crystal	space group	theory	remark	formation enthalpy [eV atom⁻¹]
MoP	P6_3/mmc	PET-OMat-S (machine-learned potential)	-	-0.59
Ti6Al2C	Fm-3m	BEEF-vdW	doubtful: it includes the strain energy of another functional's geometry	-0.41
Mn5Au	P-62m	SevenNet-l3i5 (machine-learned potential)	-	0.29
Cd3ZnSeTe3	P3m1	HSE	-	-0.62
ScCuV2O7	C2	r²SCAN	-	-2.60
Ag4In2SnSb	Pm	GGA-PBEsol	-	0.01
Ga4P3As	I-42m	r²SCAN	-	-0.50
Pb2ZrSnO6	Pm	LDA	doubtful: it includes the strain energy of another functional's geometry	-2.13
CCl3F	Pnma	r2SCAN+D3(BJ)	-	-0.72
Li5Al2	C2/c	PET-OMAD-S (machine-learned potential)	-	-0.10
Tl2LiMnH6	P-3m1	MS-B86bl	-	0.13
Al5CoPd3Pt	Pmm2	HSE	doubtful	-0.96